Simulation summary

crystal & case & theory & remark & result \\
\hline
amorphous HfO$_{2}$ layer between (001)-oriented Ti$_{3}$AlC electrodes & O atom (bonded to 4 Hf at 2.09 to 2.49 Å; 3.9 Å from the defect's centre; 4.2 Å into the amorphous HfO2 from the electrode's outer plane) at interstitial O (1.2 Å outside the electrode's outer plane) in a stack & r²SCAN ΔSCF & atoms' shifts narrowly missed their lab check; one small model of the interface; includes a wider rearrangement of the stack; the stack's own moments are left out; the oxide's binding energies are probably too high & Fermi-level-referenced O 1s binding energy (calibrated with one measured line) 531.57 eV \\
silicon in place of an nickel atom in amorphous Ni$_{50}$Ta$_{50}$ & arithmetic mean over sites & PBEsol on r²SCAN geometries & not checked against measurements; a learned potential made the glass; only 2 sites gave a value & E$_{sub}$ (vs. bulk Si and bulk Ni) -0.87 eV \\
In-Ga-Zn oxide (amorphous, 1:3:2 metal atomic ratio) & O atom (bonded to 1 In, 1 Ga and 1 Zn; 3.42 Å from the defect) at an O vacancy with one H 3.8 Å away (charge -1; as H on metal; the missing O was bonded to 3 Ga; the metals nearest to the vacant site are Ga at 1.4 Å, In at 2.1 Å, Zn at 2.4 Å, Ga at 3.3 Å and Ga at 3.4 Å) & HSE06 on r²SCAN geometries & such values missed their lab check; a learned potential made the glass; metals trap two of the electrons, and in HSE06 such forms are almost never as stable as charge +1 & oxygen-17 quadrupolar coupling C_Q 4.36 MHz \\
cluster of 4 bismuth atoms on hydroxylated monoclinic HfO$_{2}$($\bar{1}$11) with 2.3 terminal OH per nm² and 2.3 bridging OH per nm² & lowest-energy 2D structure, lying flat & r²SCAN+rVV10 & the flat form isn't level & minimum Bi–Bi distance within the cluster 2.91 Å; shortest distance to a surface O atom 2.42 Å; overall charge state of the cluster from Bader charge analysis 0.22 e; total Hirshfeld spin moment of the cluster 0.0 Bohr magnetons; cluster adhesion energy referenced to the unrelaxed gas-phase cluster in its supported shape (positive means bound) 1.83 eV \\